According to LAK on r2SCAN geometries, an O atom (bonded to 2 Ga and 2 Zn; 2.62 Å from the defect) at interstitial H (charge -1; as a hydroxyl; nearest metals Zn at 2.4 Å, Ga at 2.4 Å, Zn at 2.4 Å, Zn at 2.6 Å and Ga at 3.2 Å) in amorphous Ga-Zn oxide (Ga:Zn = 1:1) (remark: such values missed their lab check; a learned potential made the glass; metals trap two of the electrons; includes a lasting rearrangement of the glass) has a NQCC C_Q for ¹⁷O of -3.12 MHz.
According to HSE06 on r2SCAN geometries, an O atom (bonded to 2 Ga and 1 Zn at 1.83 to 2.13 Å) in a-Ga-Zn-O (cation ratio Ga:Zn = 2:1) (quenched structure 3, no defects) (remark: such values missed their lab check; a learned potential made the glass; the sign means little, as η is near 1) has a NQCC C_Q for ¹⁷O of -4.99 MHz.
At the r2SCAN meta-GGA level, an O atom (bonded to 4 In; 2.27 Å from the defect) at an O vacancy (charge +2; the missing O was bonded to 3 In; nearest metals In at 2.1 Å, In at 2.3 Å, In at 2.4 Å, In at 3.0 Å and In at 3.2 Å) in amorphous phase of In-Ga-Zn-O with 5:1:6 cation stoichiometry (remark: such values missed their lab check; a learned potential made the glass; the sign means little, as η is near 1) shows a NQCC C_Q for ¹⁷O of 1.62 MHz and an electric-field-gradient (EFG) asymmetry η of 0.92.
At the HSE06 on r2SCAN geometries level, an O atom (bonded to 1 Ga and 2 Zn; 2.63 Å from the defect) at an O vacancy (charge 0; the missing O was bonded to 3 Ga and 1 Zn; nearest metals Ga at 1.6 Å, Ga at 1.7 Å, Ga at 2.1 Å, Zn at 2.4 Å and Ga at 3.1 Å) in amorphous Ga-Zn oxide (Ga:Zn = 1:2) (remark: such values missed their lab check; a learned potential made the glass) shows a NQCC C_Q for ¹⁷O of 4.87 MHz.
According to HSE06 on r2SCAN geometries, an O atom (bonded to 1 In, 2 Ga and 1 Zn; 3.87 Å from the defect) at interstitial H (charge -1; as a hydroxyl; nearest metals Zn at 2.4 Å, Ga at 2.6 Å, Zn at 2.6 Å, Ga at 2.7 Å and Zn at 2.8 Å) in amorphous phase of In-Ga-Zn-O with 1:1:4 cation stoichiometry (remark: such values missed their lab check; a learned potential made the glass; the structure isn't a minimum in HSE06; it may ionize in a larger cell; metals trap two of the electrons, and in HSE06 such forms are almost never as stable as charge +1; includes a lasting rearrangement of the glass) has a NQCC C_Q for ¹⁷O of -0.92 MHz.
At the LAK on r2SCAN geometries level, an O atom (bonded to 1 In, 2 Ga and 1 Zn; 2.17 Å from the defect) at an O vacancy holding two H (charge +2; as one H on metal and a hydroxyl; the missing O was bonded to 2 Ga and 2 Zn; nearest metals Zn at 1.5 Å, Ga at 1.9 Å, Zn at 2.2 Å, Ga at 2.3 Å and Ga at 3.3 Å) in amorphous phase of In-Ga-Zn-O with 1:3:2 cation stoichiometry (remark: such values missed their lab check; a learned potential made the glass) shows a NQCC C_Q for ¹⁷O of 4.53 MHz.
According to r2SCAN meta-GGA, an O atom (bonded to 1 In and 2 Ga; 3.44 Å from the defect) at interstitial H (charge +1; as a hydroxyl; nearest metals Ga at 2.3 Å, In at 2.8 Å, Ga at 3.0 Å, Zn at 3.1 Å and Ga at 3.2 Å) in amorphous phase of In-Ga-Zn-O with 1:4:1 cation stoichiometry (remark: such values missed their lab check; a learned potential made the glass; includes a lasting rearrangement of the glass) has a NQCC C_Q for ¹⁷O of 5.28 MHz and an electric-field-gradient (EFG) asymmetry η of 0.44.
According to r2SCAN meta-GGA, an O atom (bonded to 3 In and 1 Zn at 2.07 to 2.29 Å) in amorphous In-Zn oxide (In:Zn = 5:1) (defect-free, quenched sample 4) (remark: such values missed their lab check; a learned potential made the glass) has a NQCC C_Q for ¹⁷O of 2.94 MHz and an electric-field-gradient (EFG) asymmetry η of 0.87.
At the HSE06 on r2SCAN geometries level, an O atom (bonded to 3 Ga; 3.06 Å from the defect) at an O vacancy holding one H (charge -1; as H on metal; the missing O was bonded to 3 Ga; nearest metals Ga at 1.4 Å, Ga at 1.7 Å, Ga at 2.1 Å, Ga at 3.1 Å and Ga at 3.5 Å) in amorphous form of Ga$_{2}$O$_{3}$ (remark: such values missed their lab check; a learned potential made the glass; metals trap two of the electrons) shows a NQCC C_Q for ¹⁷O of 5.49 MHz.
At the r2SCAN meta-GGA level, an O atom (neighbours In at 2.10 Å (which has 5 O), In at 2.11 Å (3 O), In at 2.29 Å (6 O); 2.41 Å from the defect) at an O vacancy (charge 0; the missing O was bonded to 4 In; nearest metals In at 1.7 Å, In at 2.4 Å, In at 2.5 Å, In at 2.8 Å and Zn at 3.7 Å) in amorphous In-Zn oxide (In:Zn = 2:1) (remark: such values missed their lab check; a learned potential made the glass; includes a lasting rearrangement of the glass) shows a NQCC C_Q for ¹⁷O of 5.21 MHz and an electric-field-gradient (EFG) asymmetry η of 0.75.
According to r2SCAN meta-GGA, an O atom (bonded to 2 In and 2 Zn; 2.59 Å from the defect) at interstitial H (charge -1; as H on metal; nearest metals Zn at 1.6 Å, In at 2.2 Å, Zn at 2.4 Å, Zn at 3.1 Å and In at 3.3 Å) in a-In-Zn-O (cation ratio In:Zn = 1:2) (remark: such values missed their lab check; a learned potential made the glass; usually not the lowest form at this charge) has a NQCC C_Q for ¹⁷O of 3.40 MHz and an electric-field-gradient (EFG) asymmetry η of 0.70.
At the LAK on r2SCAN geometries level, an O atom (bonded to 3 In and 1 Ga; 2.98 Å from the defect) at interstitial H (charge +1; as a hydroxyl; nearest metals In at 2.4 Å, In at 2.6 Å, In at 2.7 Å, In at 2.8 Å and In at 3.1 Å) in amorphous phase of In-Ga-Zn-O with 10:1:1 cation stoichiometry (remark: such values missed their lab check; a learned potential made the glass) shows a NQCC C_Q for ¹⁷O of -2.58 MHz.
According to LAK on r2SCAN geometries, an O atom (neighbours Ga at 1.85 Å (which has 4 O), Zn at 1.90 Å (4 O), Ga at 1.94 Å (3 O); 3.09 Å from the defect) at an O vacancy holding one H (charge -1; as H on metal; the missing O was bonded to 1 Ga and 2 Zn; nearest metals Zn at 1.6 Å, Ga at 1.7 Å, Zn at 2.1 Å, Zn at 3.2 Å and Ga at 3.3 Å) in amorphous phase of In-Ga-Zn-O with 1:1:2 cation stoichiometry (remark: such values missed their lab check; a learned potential made the glass; it may ionize in a larger cell; metals trap two of the electrons, and in HSE06 such forms are almost never as stable as charge +1) has a NQCC C_Q for ¹⁷O of 4.89 MHz and an electric-field-gradient (EFG) asymmetry η of 0.51.
At the LAK on r2SCAN geometries level, an O atom (bonded to 3 In and 1 Ga; 3.08 Å from the defect) at interstitial H (charge -1; as a hydroxyl; nearest metals Zn at 2.3 Å, In at 2.5 Å, Zn at 2.5 Å, In at 2.7 Å and In at 3.0 Å) in amorphous phase of In-Ga-Zn-O with 3:1:1 cation stoichiometry (remark: such values missed their lab check; a learned potential made the glass; metals trap two of the electrons, and in HSE06 such forms are almost never as stable as charge +1) shows a NQCC C_Q for ¹⁷O of -1.60 MHz.
According to r2SCAN meta-GGA, an O atom (bonded to 1 In, 2 Ga and 1 Zn; to 1 In and 2 Ga without the defect; 3.34 Å from the defect) at an O vacancy (charge +2; the missing O was bonded to 1 In, 1 Ga and 1 Zn; nearest metals Ga at 2.1 Å, Zn at 2.1 Å, In at 2.2 Å, Ga at 3.1 Å and Ga at 3.3 Å) in amorphous phase of In-Ga-Zn-O with 3:2:1 cation stoichiometry (remark: such values missed their lab check; a learned potential made the glass) has a NQCC C_Q for ¹⁷O of 2.25 MHz and an electric-field-gradient (EFG) asymmetry η of 0.87.
At the HSE06 on r2SCAN geometries level, an O atom (bonded to 3 In and 1 Zn; 3.06 Å from the defect) at interstitial H (charge +1; as a hydroxyl; nearest metals Ga at 2.5 Å, In at 2.7 Å, Ga at 2.9 Å, In at 3.1 Å and Zn at 3.1 Å) in non-crystalline InGaZnO$_{4}$ formed by cooling at 3 kelvin per picosecond (remark: such values missed their lab check; a learned potential made the glass) shows a NQCC C_Q for ¹⁷O of -2.38 MHz.
According to LAK on r2SCAN geometries, an O atom (bonded to 4 Zn; 3.18 Å from the defect) at an O vacancy with one H 3.2 Å away (charge -1; as H on metal; the missing O was bonded to 4 Zn; the metals nearest to the vacant site are Zn at 1.5 Å, Zn at 1.6 Å, Zn at 2.0 Å, Zn at 2.7 Å and Zn at 3.2 Å) in a-In-Zn-O (cation ratio In:Zn = 1:3) (remark: such values missed their lab check; a learned potential made the glass; it may ionize in a larger cell; metals trap two of the electrons, and in HSE06 such forms are almost never as stable as charge +1) has a NQCC C_Q for ¹⁷O of -2.39 MHz.
At the LAK on r2SCAN geometries level, an O atom (bonded to 2 In and 2 Zn; 2.91 Å from the defect) at interstitial H (charge -1; as H on metal; nearest metals In at 1.8 Å, Zn at 2.7 Å, In at 2.8 Å, Zn at 2.9 Å and Zn at 2.9 Å) in a-In-Zn-O (cation ratio In:Zn = 1:5) (remark: such values missed their lab check; a learned potential made the glass; usually not the lowest form at this charge; includes a lasting rearrangement of the glass) shows a NQCC C_Q for ¹⁷O of -2.91 MHz.
According to r2SCAN meta-GGA, an O atom (bonded to 3 Zn; 3.62 Å from the defect) at an O vacancy (charge 0; the missing O was bonded to 4 Zn; nearest metals Zn at 1.5 Å, Zn at 1.7 Å, Zn at 2.4 Å, Zn at 2.9 Å and Zn at 3.0 Å) in a-Ga-Zn-O (cation ratio Ga:Zn = 1:5) (remark: such values missed their lab check; a learned potential made the glass; includes a lasting rearrangement of the glass) has a NQCC C_Q for ¹⁷O of 3.98 MHz and an electric-field-gradient (EFG) asymmetry η of 0.67.
At the HSE06 on r2SCAN geometries level, an O atom (bonded to 3 Ga; 3.76 Å from the defect) at interstitial H (charge +1; as a hydroxyl; nearest metals Ga at 2.4 Å, Ga at 2.5 Å, Ga at 2.5 Å, Zn at 3.0 Å and Ga at 3.1 Å) in amorphous Ga-Zn oxide (Ga:Zn = 5:1) (remark: such values missed their lab check; a learned potential made the glass) shows a NQCC C_Q for ¹⁷O of 6.43 MHz.
At the HSE06 on r2SCAN geometries level, an O atom (bonded to 2 In and 1 Ga at 1.95 to 2.13 Å) in a-In-Ga-O (cation ratio In:Ga = 2:1) (quenched structure 6, no defects) (remark: such values missed their lab check; a learned potential made the glass) shows a NQCC C_Q for ¹⁷O of 6.20 MHz.
At the HSE06 on r2SCAN geometries level, an O atom (bonded to 1 In and 2 Zn; to 1 In and 3 Zn without the defect; 3.22 Å from the defect) at an O vacancy with one H 3.8 Å away (charge -1; as H on metal; the missing O was bonded to 1 Ga and 2 Zn; the metals nearest to the vacant site are In at 1.6 Å, In at 1.8 Å, Zn at 1.9 Å, Zn at 3.5 Å and In at 3.6 Å) in amorphous phase of In-Ga-Zn-O with 5:1:3 cation stoichiometry (remark: such values missed their lab check; a learned potential made the glass; it may ionize in a larger cell; metals trap two of the electrons, and in HSE06 such forms are almost never as stable as charge +1; the sign means little, as η is near 1) shows a NQCC C_Q for ¹⁷O of 4.57 MHz.
At the LAK on r2SCAN geometries level, an O atom (neighbours Ga at 2.01 Å (which has 4 O), In at 2.17 Å (5 O), In at 2.19 Å (6 O), In at 2.22 Å (5 O); 1.63 Å from the defect) at an O vacancy (charge +2; the missing O was bonded to 4 In; nearest metals In at 2.1 Å, In at 2.2 Å, In at 2.2 Å, In at 2.2 Å and Ga at 3.4 Å) in a-In-Ga-O (cation ratio In:Ga = 1:1) (remark: such values missed their lab check; a learned potential made the glass) shows a NQCC C_Q for ¹⁷O of 2.07 MHz and an electric-field-gradient (EFG) asymmetry η of 0.30.
At the r2SCAN meta-GGA level, an O atom (bonded to 3 In; 3.09 Å from the defect) at an O vacancy holding two H (charge 0; as two H on metals; the missing O was bonded to 2 In, 1 Ga and 1 Zn; nearest metals In at 2.0 Å, In at 2.2 Å, Ga at 2.3 Å, Zn at 2.8 Å and Ga at 3.3 Å) in amorphous phase of In-Ga-Zn-O with 3:1:2 cation stoichiometry (remark: such values missed their lab check; a learned potential made the glass; includes a lasting rearrangement of the glass) shows a NQCC C_Q for ¹⁷O of 4.24 MHz and an electric-field-gradient (EFG) asymmetry η of 0.41.